Computed values

Compound & Space group & Method & Result \\
\hline
Pb2VO(SeO3)3 & P2_1/c, no. 14 & HSE06 & size of the largest magnetic moment inside any vanadium atomic sphere 0.73 μ_B; size of the largest magnetic moment inside any oxygen atomic sphere 0.10 μ_B \\
Cs2RaZn3F12 & R-3m & HSE06 & size of the largest magnetic moment inside any zinc atomic sphere 0.21 μ_B; size of the largest magnetic moment inside any fluorine atomic sphere 0.15 μ_B \\
Rb2FeBr4 & P-1 & HSE06 & size of the largest magnetic moment inside any iron atomic sphere 3.53 μ_B \\
Fe3W(PO4)6 & R3, no. 146 & HSE06 & size of the largest magnetic moment inside any iron atomic sphere 4.11 μ_B; size of the largest magnetic moment inside any oxygen atomic sphere 0.22 μ_B \\
K6CuSi2O8 & P-1 & HSE06 & size of the largest magnetic moment inside any copper atomic sphere 0.68 μ_B \\
SrAg5F8 & I-4m2 & HSE06 & size of the largest magnetic moment inside any silver atomic sphere 0.55 μ_B \\
Sr2PbMnBr8 & P2/m & HSE06 & size of the largest magnetic moment inside any manganese atomic sphere 4.59 μ_B \\
Sr3CuTa2O9 & C2/m, no. 12 & HSE06 & size of the largest magnetic moment inside any copper atomic sphere 0.79 μ_B \\